Simulation summary

According to N12, NbP2 [C2/m] (+1% biaxial strain in the (001) plane) has an energy relative to the unstrained cell of 2.950 meV/atom and a mean in-plane stress, positive in tension of 3.423 GPa.
According to GGA-PBEsol, Nb3TaVN5 [Cm, monoclinic] (remark: doubtful: the average over energy may be far from the value at the Fermi level itself, and can even change the other way) has a density of states within about 0.2 eV of the Fermi level of 0.143 states/eV per atom.
At the PBE+U level, Li2EuSmSi3 [Cmcm, orthorhombic] shows a formation energy of -0.51 eV per atom.
According to HSEsol+SOC, SrIrIn [Pnma, orthorhombic] has a density of states within about 0.4 eV of the Fermi level of 0.410 states/eV per atom.
According to HSE06+D3, AuCl3 [P21/c] has a calculated band gap of 2.60 eV.
According to DFT-LDA, VCo [Pm-3m, cubic] (+1.5% uniaxial strain along [111]) has an orbital moment of the most magnetic element of 0.032 μB, an energy relative to the unstrained cell of 1.939 meV/atom and a uniaxial stress, positive in tension of 3.686 GPa.
According to GGA-PBEsol, Mg3Cd2Zn3Se8 [Cm, monoclinic] (at 12 GPa) has a volume of 21.5 Å³ per atom.
At the r²SCAN level, WMo2CrC4 [Imm2, orthorhombic] (Imm2 order with 44% unlike pairs) shows a calculated band gap of 0.00 eV.
At the r²SCAN level, CoIr3 [Pm-3m] (+2.4% biaxial strain in the (001) plane) shows a density of states within about 0.2 eV of the Fermi level of 1.460 states/eV per atom, a mean Fermi velocity of 3.896 10⁵ m/s, an energy relative to the unstrained cell of 26.63 meV/atom and a mean in-plane stress, positive in tension of 12.67 GPa.
At the PET-MAD-S 1.6+D3(BJ) (machine-learned potential) level, C7Cl5N [Pc] shows a formation energy of 0.07 eV per atom.
According to PET-OMat-S (machine-learned potential), CaIn2SiO6 [Cc] (at 8 GPa) has a volume of 12.5 Å³ per atom.
At the DFT-LDA level, Rb2InBiBr6 [Fm-3m, cubic] shows a formation energy of -1.46 eV per atom.
At the r²SCAN level, MnFeGe [Pmmn, orthorhombic] (at 2 GPa) shows a lattice constant a of 3.103 Å, a lattice constant b of 3.868 Å, a lattice constant c of 6.568 Å, a density of 7.725 g/cm³, a mean distance to the nearest neighbour of 2.441 Å and a shortest distance from Mn to its first shell of neighbours of 2.464 Å.
At the r2SCAN+D3(BJ)+SOC level, C7BrF4N [Pna21] (at 2 GPa) shows a calculated smallest direct gap of 3.244 eV.
According to DFT-LDA, TiMo3S2Te6 [P3m1, trigonal] has a density of states within about 0.4 eV of the Fermi level of 0.330 states/eV per atom.
According to HSE, Mn2HgS2Te [I-4m2] (remark: not the ground state; doubtful) has a calculated band gap of 0.67 eV.
At the WC level, TiCo2Al5 [I4/mmm, tetragonal] shows a density of states within about 0.2 eV of the Fermi level of 0.516 states/eV per atom.
At the HSEsol level, Co2Pd2Cu3 [Imm2] (+2% uniaxial strain along [100]) shows a calculated band gap of 0.00 eV.
At the r²SCAN level, Ge5SiC4 [Imm2] shows a longest distance from Ge to its first shell of neighbours of 2.463 Å.
According to GGA-PBEsol, PuAl [P4/mmm, tetragonal] has a calculated band gap of 0.00 eV.
According to MS0, Y6Te2S [C2/m, monoclinic] (remark: doubtful: it includes the strain energy of another functional's geometry) has a formation energy of -1.04 eV per atom.
At the revTPSS level, Sc3C2 [R-3m, rhombohedral] shows a density of states within about 0.2 eV of the Fermi level of 0.347 states/eV per atom.
At the MACE-MPA-0 (machine-learned potential) level, Ta8NbV5 [Pm, monoclinic] (-3% uniaxial strain along [100]) shows a volume of 16.4 Å³ per atom.
According to r2SCAN+rVV10, C4H12Br4FeP [F-43m, cubic] (+2% biaxial strain in the (001) plane) has a net magnetic moment of 0.23 μB per atom.
At the vdW-DF2 level, TlH2N [P21/m, monoclinic] shows a hole mass (harmonic mean over directions) of 0.831 m_e.
According to r²SCAN, LiYbSn [P-6m2, hexagonal] has a formation energy of -0.69 eV per atom.
According to HSE, Cs2CrClBr5 [I4mm, tetragonal] (spins alternating (001) planes) has a net magnetic moment of 0.00 μB per atom.
According to PET-MAD-S 1.6 (machine-learned potential), TaMo3Se6Te2 [Cm, monoclinic] (remark: doubtful: it includes the strain energy of another functional's geometry) has a formation energy of -0.66 eV per atom.
At the SG4 level, TaCu6Al5 [Cmmm, orthorhombic] shows a volume of 13.4 Å³ per atom.
At the HSE level, BaAl2HfO6 [P21/c, monoclinic] (at 2.5 GPa) shows a calculated smallest direct gap of 5.544 eV.
According to HSE, Pb2Sn2SeS3 [I4/mmm] (on the lattice of Ca2Sn2SeS3) has a calculated band gap of 0.00 eV.
According to DFT-LDA, Cs2U2O7 [C2/m] (+1.5% biaxial strain in the (001) plane) has an energy relative to the unstrained cell of 5.366 meV/atom and a mean in-plane stress, positive in tension of 3.010 GPa.